Computed values

GGA-PBEsol predicts that a VPdAu(110) slab in I4mm (t_film = 7.8 Å) has a work function of 4.69 eV.